1. In₄Pd₃ (C2/m, monoclinic): DFT-PBEsol density of states within about 0.2 eV of the Fermi energy 0.411 states/eV per atom
2. manganese tetraboride (Pnnm, orthorhombic), uniaxially strained by -0.75% along [001]: DFT-r2SCAN density of states within about 0.2 eV of the Fermi energy 0.128 states/eV per atom, spin polarization near the Fermi level 4.40 %, maximum site-projected spin moment 0.734 μ_B
3. Ir₂ZrSi (Cmcm, orthorhombic), -1.5% (010) biaxial strain: vdW-DF2 density of states within about 0.2 eV of the Fermi energy 0.566 states/eV per atom
4. LaMg2Si2 (P-3m1): BEEF-vdW density of states within about 0.2 eV of the Fermi energy 0.627 states/eV per atom, VRH shear modulus G 28.21 GPa, Hill-averaged Young's modulus 72.50 GPa, stiffness matrix element C11 95.18 GPa, stiffness matrix element C12 38.24 GPa, stiffness matrix element C13 39.28 GPa